We ran hybrid DFT (HSE06) on a (001)-oriented surface of Cs₂(UO₂)₂(SO₄)₃ [P4̄2₁m] (outermost layer a half layer of Cs, subsurface Cs, from the bulk band edges) and found that its valence band maximum below the vacuum level is 7.01 eV.
We ran r2SCAN with HSE06 band edges on N on Sn's site in MgSnN2 [I-42d] and found that its zero-phonon transition energy for hole capture by the q = 0 defect is 2.02 eV, its Franck–Condon shift for hole capture at charge 0 is 0.45 eV, its average vibrational quantum for hole capture by a center of charge 0 is 61 meV, its lower bound on the Huang–Rhys factor S for hole capture in charge state 0 is 7.5, its classical hole capture barrier (q = 0) is 1.34 eV and its free-to-bound emission peak (radiative hole capture, initial q = 0) is 1.56 eV.